With RPBE ΔSCF on r²SCAN+rVV10 geometries, we obtain for a surface Ta atom (bonded to 5 N and H, and to C of the adsorbate; 0.7 Å below the adsorbate-free surface's top heavy atom; one of 2 alike) beside intact adsorbed GaMe3 on bare cubic TaN(100), distorted (coverage 0.65 per nm²) (remark: its lab check passed, but had no case like this; the thin slab distorts; the surface is metastable, as it has a lower form; the slab is probably too thin, so it may be 0.4 eV off; its calibration, in a metal, may not carry over) a BE(Ta 4f7/2) relative to the Fermi edge with single-line experimental calibration of 23.83 eV.
Calculations on a surface Ta atom (bonded to H and 10 Ta; 0.1 Å below the adsorbate-free surface's top heavy atom) beside reacted AlMe3 (split into C2H5Al (on Ta), H (on Ta) and CH3 (on Ta)) on clean Ta(110) (areal coverage of 0.81 per square nanometer) with RPBE ΔSCF on r²SCAN+rVV10 geometries (remark: its lab check passed, but had no case like this; other products may be lower) yield a BE(Ta 4f7/2) relative to the Fermi edge with single-line experimental calibration of 21.85 eV and a XPS chemical shift of Ta 4f7/2 from the substrate component of 0.29 eV.
With PBEsol ΔSCF on r²SCAN+rVV10 geometries, we obtain for a Ta atom (in C8H24N4Ta; bonded to 4 N, and to F of the surface) of reacted Ta(NMe2)5 (split into C8H24FN4Ta (with F from the slab, with no bond to the surface) and C2H6N (on Si)) on Si(100)-(2×1), with one F on each dimer atom (coverage 0.85 per nm²) (remark: its lab check passed, but had no case like this; its calibration, in a metal, may not carry over; other products may be lower; less sure for a transition metal in a compound) an EB(Ta 4f7/2) (adsorbate-free surface E_vac = 0, calibrated to one experimental line) of 29.80 eV.